r2SCAN+rVV10 run on Sn2GeZnO4 (Pm), sheet, 2 layers (remark: doubtful) finished: electron affinity = 2.68 eV